At the GFN1-xTB (tight binding) level, cubic C3Ge5 in P-43m (uniaxial [001] strain of +2%) shows an energy relative to the unstrained structure of 2.704 meV atom⁻¹ and a σ_uniaxial (tensile > 0) of 2.891 GPa. According to PBE0@PBE, monoclinic GeO6Si2 in C2 (uniaxial [100] strain of +0.75%) has a computed electronic band gap of 7.25 eV. At the GGA-PBE level, hexagonal Cl2IK3 in P-6m2 shows a hole conductivity effective mass (directional harmonic mean) of 1.211 m0. At the LDA level, orthorhombic CoNiPt in Imm2 (uniaxial [100] strain of +0.75%) shows a DOS within ~0.2 eV of E_F of 1.014 states/eV per atom, a mean carrier speed at the Fermi energy of 3.071 10⁵ m/s, a spin polarisation near the Fermi level of -55.49 % and a largest atomic spin magnetic moment of 1.774 Bohr magnetons.